Simulation summary

GGA-PBE run on Ge2Sb2Se2Te2S (space group Cm) finished: average distance from Te to its 5 nearest neighbors = 3.035 Å, average distance from S to its 5 nearest neighbors = 2.896 Å